DFT results

Q: What does BEEF-vdW on rescaled rev-vdW-DF2 geometries give for the Ru_Al defect 4.4 Å beneath the Al/Ir-terminated (110) surface of IrAl (remark: the same calculation in rev-vdW-DF2 missed its lab check on pure metals)?
A: The E_sub (Ru replacing Al, solid Ru and Al as references) is 3.97 eV.

Task: estimate the rev-vdW-DF2 result for the Zn_Co defect 3.0 Å beneath the Co/Si-terminated (100) surface of CoSi (remark: this method missed its lab check on pure metals; the clean slab may be magnetic).
Answer: Zn-for-Co substitutional energy E_subst (reference states: pure solid Zn, pure ferromagnetic solid Co) 1.73 eV